First-principles data

Within RPBE on r2SCAN geometries, Ni migration by the vacancy mechanism in TiSi2 (Fddd) (on Si's site, paired with a vacancy of Si, axes a < b < c, rich limits set by the pure elements or spontaneous vacancies, ignoring other compounds) (remark: the same calculation in r2SCAN missed its lab check; diffusion in real samples may be far faster) is found to have a Q with thermal equilibrium vacancies (Ti-rich limit) of 1.96 eV and a Q with thermal equilibrium vacancies (Si-rich limit) of 2.73 eV.

Within RPBE on r2SCAN geometries, Si migration by the vacancy mechanism in HfN (Fm-3m) (on N's site, paired with a vacancy of N, rich limits set by the pure elements or spontaneous vacancies, ignoring other compounds) (remark: the same calculation in r2SCAN missed its lab check; diffusion in real samples may be far faster) is found to have a Q with thermal equilibrium vacancies (Hf-rich limit) of 3.19 eV and a Q with thermal equilibrium vacancies (N-rich limit) of 3.95 eV.